{"compound": "film of Ti2AlC(0001) (P6_3/mmc) on AlAs(111)A (F-43m)", "method": "r2SCAN+rVV10 with HSE06 band edges", "remark": "this method failed a lab check: a barrier's change between two metals on one substrate", "electron Schottky barrier [eV]": 0.592, "hole Schottky barrier [eV]": 1.39}
{"compound": "LiPd(10-10) (P-6m2)/InTe(100) (Fm-3m)", "method": "r2SCAN+rVV10", "work of separation per unit area [J/m^2]": 1.86, "minimum distance across the interface d_min [Å]": 2.62, "Φ(film) − Φ(substrate) [eV]": 0.0595}
{"compound": "W5Si3(110) (I4/mcm)/Si(111) (Fd-3m)", "method": "r2SCAN+rVV10", "remark": "this method failed a lab check: work of separation", "work of separation per unit area [J/m^2]": 3.44}
{"compound": "FeP2(010) (Pnnm)/MoTe2(0001) (P6_3/mmc) heterointerface", "method": "r2SCAN+rVV10 with HSE06 band edges", "ΔE_v (film relative to the substrate) [eV]": -0.915, "ΔE_c (film relative to the substrate) [eV]": -0.509}
{"compound": "interface between Al(111) and AlF3(11−20) (rhombohedral trifluoride structure)", "method": "r2SCAN+rVV10 with HSE06 band edges", "electron Schottky barrier [eV]": 1.12}
{"compound": "RuP2(010) (Pnnm)/Si(111) (Fd-3m) heterointerface, lattice match 2", "method": "r2SCAN+rVV10 with HSE06 band edges", "ΔE_v (film relative to the substrate) [eV]": -0.709, "ΔE_c (film relative to the substrate) [eV]": -0.779}
{"compound": "CoSi2(110) (Fm-3m)/Ca3AsN(100) (Pnma)", "method": "r2SCAN+rVV10", "minimum distance across the interface d_min [Å]": 1.72, "dipole-induced potential shift at the interface [eV]": 3.16}
{"compound": "AlGaN2(010) (Pmc2_1) [wurtzite (10-10)]/Se(10-10) (P3_121) heterointerface", "method": "r2SCAN+rVV10 with HSE06 band edges", "ΔE_v (film relative to the substrate) [eV]": -1.76, "ΔE_c (film relative to the substrate) [eV]": 1.06}
{"compound": "D03 triiron silicide", "method": "DFT-r2SCAN", "maximum local magnetic moment [Bohr magnetons]": 2.65, "μ_0M_s [T]": 1.72, "absolute value of the spin polarization at E_F [%]": 40, "energy by which FM order is favored over the best competing order [meV per magnetic atom]": 80, "measured": "ordered moment 2.3 μB (DO3, for Fe, B site, neutron diffraction), saturation magnetisation 1.24 T"}
{"compound": "AgSbO3/KNbO3 heterojunction on SrTiO3(001)", "method": "a dielectric-dependent hybrid with spin–orbit coupling", "remark": "this method failed a lab check: barrier for electrons", "ΔE_c (second layer relative to the first layer) [eV]": 1.35}
{"compound": "C2/m BiSe2(100) on P6222 CrSi2(10-10)", "method": "r2SCAN+rVV10", "minimum distance across the interface d_min [Å]": 2.38}
{"compound": "SrTe(100) (Fm-3m)/SrTiO3(100) (Pm-3m)", "method": "r2SCAN+rVV10", "work of separation per unit area [J/m^2]": 0.662, "minimum distance across the interface d_min [Å]": 2.52, "dipole-induced potential shift at the interface [eV]": 0.202}
{"compound": "VNi3(001) (I4/mmm)/RuSi(100) (P2_13)", "method": "r2SCAN+rVV10", "minimum distance across the interface d_min [Å]": 2.30, "dipole-induced potential shift at the interface [eV]": 0.117}
{"compound": "Cu2O(111) (Pn-3m)/MoSe2(0001) (P6_3/mmc) heterointerface", "method": "r2SCAN+rVV10 with HSE06 band edges", "ΔE_v (film relative to the substrate) [eV]": 0.0971, "ΔE_c (film relative to the substrate) [eV]": 0.648}
{"compound": "CdZnTe2(100) (P-4m2) [zincblende (110)]/BaTiSi3O9(0001) (P-6c2)", "method": "r2SCAN+rVV10", "work of separation per unit area [J/m^2]": 0.814, "minimum distance across the interface d_min [Å]": 1.86, "dipole-induced potential shift at the interface [eV]": -0.264}
{"compound": "strontium gallate", "space_group": "P2_1/c", "method": "DFT-r2SCAN", "incompressibility [GPa]": 83}